{"compound": "Sr2Ni(SeO3)3 (010)", "space_group": "P-1", "system": "O termination above SrSe, from the bulk band edges", "method": "HSE06", "electron affinity χ [eV]": 1.3}
{"compound": "Ag2CdSnTe3S", "space_group": "Cm", "system": "(010) surface, ending in Ag over 2 Te, from the bulk band edges", "method": "HSE06", "electron affinity χ [eV]": 5.0}
{"compound": "delta-strontium metasilicate (011)", "system": "O termination above Sr, from the bulk band edges", "method": "r2SCAN", "electron affinity χ [eV]": 1.3}
{"compound": "Sn2TeSe6", "space_group": "C2/m", "system": "(10-1) surface, ending in Se over half a plane of Se, Te, half a plane of Se and Sn, from the bulk band edges", "method": "r2SCAN+rVV10", "electron affinity χ [eV]": 5.4}
{"compound": "Ba2Ge2Te5", "space_group": "Pna21", "system": "(001) surface, ending in half a plane of Te over Te and Ge, from the bulk band edges", "method": "r2SCAN+rVV10", "electron affinity χ [eV]": 4.6}
{"compound": "Ba3As14 (011)", "space_group": "P21/c", "system": "As termination above a half-occupied layer of As, Ba, As, As and 2 As, from the bulk band edges", "method": "r2SCAN+rVV10", "electron affinity χ [eV]": 3.5}
{"compound": "BaYCuSe3 (130)", "space_group": "Cmcm", "system": "Cu termination above Ba, from the bulk band edges", "method": "HSE06", "electron affinity χ [eV]": 2.7}
{"compound": "barium selenite (BaSeO3)", "space_group": "P21/m", "system": "(001) slab, O termination above Se, from the bulk band edges", "method": "r2SCAN", "electron affinity χ [eV]": 1.3}
{"compound": "BaVO2(PO4)", "space_group": "P21/c", "system": "(010) slab, O termination above Ba, from the bulk band edges", "method": "r2SCAN", "electron affinity χ [eV]": 4.0}
{"compound": "cubic perovskite lanthanum chromite (211)", "system": "a half-occupied layer of O termination above LaCrO, from the bulk band edges", "method": "r2SCAN+U", "electron affinity χ [eV]": 2.7}
{"compound": "Tl3NbSe4", "space_group": "I-43m", "system": "(111) surface, ending in Se over Se, from the bulk band edges", "method": "r2SCAN+rVV10", "electron affinity χ [eV]": 3.9}
{"compound": "Cu2CdSiTe2S2", "space_group": "C2", "system": "(001) surface, ending in half a plane of Cd over Te, from the bulk band edges", "method": "HSE06", "electron affinity χ [eV]": 3.5}
{"compound": "orthorhombic Ru2Ge3 (110)", "system": "Ge termination above Ge and 2 Ru, from the bulk band edges", "method": "r2SCAN", "electron affinity χ [eV]": 4.0}
{"compound": "Tl2Au2P2Se6", "space_group": "C2/m", "system": "(110) surface, ending in Se over Tl, from the bulk band edges", "method": "r2SCAN+rVV10", "electron affinity χ [eV]": 4.2}
{"compound": "Al2AsP (001)", "space_group": "P-4m2", "system": "a half-occupied layer of Al termination above As, from the bulk band edges", "method": "HSE06", "electron affinity χ [eV]": 3.8}
{"compound": "Cs3In2Br9 (10-11)", "space_group": "P63/mmc", "system": "Br (out of CsBr) termination above Cs (out of CsBr) and Cs2Br6, from the bulk band edges", "method": "HSE06", "electron affinity χ [eV]": 3.5}
{"compound": "trigonal magnesium bismuthide (0001)", "system": "Mg termination above Bi, from the bulk band edges", "method": "HSE06", "electron affinity χ [eV]": 3.2}
{"compound": "Cu3In2GaSe6 (20-1)", "space_group": "C2", "system": "3 Se termination above Cu3InGa2, from the bulk band edges", "method": "r2SCAN", "electron affinity χ [eV]": 4.8}
{"compound": "scheelite-type yttrium orthovanadate (001)", "system": "2 O termination above YV, from the bulk band edges", "method": "HSE06", "electron affinity χ [eV]": 3.9}
{"compound": "Gd2W4O15 (001)", "space_group": "P-1", "system": "2 O termination above 2 W, from the bulk band edges", "method": "HSE06", "electron affinity χ [eV]": 5.2}
{"compound": "nickel pyrovanadate (Ni2V2O7)", "space_group": "C2/m", "system": "(110) slab, O termination above O and Ni, from the bulk band edges", "method": "HSE06", "electron affinity χ [eV]": 5.1}
{"compound": "La2AgF8 (010)", "space_group": "C2/m", "system": "F termination above La, from the bulk band edges", "method": "r2SCAN", "electron affinity χ [eV]": 5.8}
{"compound": "sulfoapatite Ba10(PO4)6S (01-12)", "system": "BaO (out of Ba3O) termination above O, O (out of PO3), a half-occupied layer of Ba, PO2 (out of PO3), 2 Ba (out of Ba3O) and Ba, from the bulk band edges", "method": "r2SCAN", "electron affinity χ [eV]": 0.6}
{"compound": "SnF4", "space_group": "I41/amd", "system": "(100) surface, ending in F over SnF2, from the bulk band edges", "method": "r2SCAN", "electron affinity χ [eV]": 7.3}